When the recoil ejection of TiO3 from the surface of initially bare TiN(100), with N replaced by 2 O at 2.8 per nm² (whole-group outward normal kick of TiO3 (shared ligands counted), surface bonds 3 Ti-N + 8 O-Ti, Ti depth 1.64 Å below the highest atom, 0.71 nm² cell at 0 K) is calculated with r²SCAN molecular dynamics (remark: not checked against measurements), the outward kinetic energy left to the TiO3 once it has escaped (estimated after a recoil of 19.26 eV) is 0.59 eV and the outward kinetic energy left to the TiO3 once it has escaped (estimated after a recoil of 20.67 eV) is 2.03 eV.